First-principles data

We ran DFT (r2SCAN) on a slab model of the (100) surface of nickel disulphide (NiS2) (approximately 9 Å thick, with O on the outermost S sites) and found that its density of states within about 0.2 eV of the Fermi energy is 0.623 states/eV per atom.